Calculated properties

Within r2SCAN+SOC, CuPd₂Mg₆ (P3̄m1, No. 164) is found to have a density of states within about 0.2 eV of the Fermi level of 0.344 states/eV per atom. Within PBEsol, Hg substituting for Au (site 2 of 2) in Ba6IrPtAu2 (R3) (7.14% Hg) is found to have a density of states within about 0.4 eV of the Fermi level of 0.643 states/eV per atom.